AlN, complex formed by a sulfur atom occupying a nitrogen lattice site and a scandium atom occupying an aluminum lattice site (S_N–Sc_Al), charge 0, spin 1/2, about Cs symmetry, nucleus: Al with 3 N at 1.85 to 1.87 Å and 1 S at 2.19 Å, 3.71 Å from the atom with the most spin, mean of 2 alike by r2SCAN on HSE06 geometries (remark: rough, as it's sensitive to the k-mesh; the isotropic part lacks core polarization) => isotropic ²⁷Al HFCC 9.82 MHz, ²⁷Al anisotropic hyperfine constant b (A∥ = a + 2b) 1.25 MHz
α-Al2O3, molybdenum atom occupying an aluminum lattice site (Mo_Al), charge +1, spin 1, about C1 symmetry, nucleus: Al with 6 O at 1.85 to 1.97 Å, 3.27 Å from the atom with the most spin by PBEsol on HSE06 geometries (remark: the isotropic part lacks core polarization) => isotropic ²⁷Al HFCC 9.01 MHz, ²⁷Al anisotropic hyperfine constant b (A∥ = a + 2b) 0.87 MHz